{"compound": "H-covered GaN(0001) surface with (2×2) periodicity and N adatoms", "system": "neutral O atom on N's site, 1.05 nm² cell", "method": "r²SCAN+rVV10", "remark": "the polar slab has an unscreened field", "mean O–host bond distance with O in the 2nd atomic layer [angstrom]": 2.00, "mean length of the O atom's bonds to the host (in the fourth atomic layer) [Å]": 2.01, "d_avg of the O–host bonds with O in atomic layer 6 [angstrom]": 2.02}